{"formula": "isolated slab with 6 metal-atom layers built from bulk P42/nmc Hf0.5Zr0.5O2 in the (101) orientation", "case": "indexed on a 3.6 × 3.6 × 5.2 Å cell, Hf and Zr in alternate planes, bare, doped with 1 Si for Hf per 45 Å² cell, dopants in the outermost cation layer", "xc": "r2SCAN on r2SCAN+rVV10 geometries", "remark": "the same calculation in r2SCAN+rVV10 missed its lab check; the doped film is only metastable", "segregation energy relative to the film center (negative = favorable) [eV per Si]": -0.289}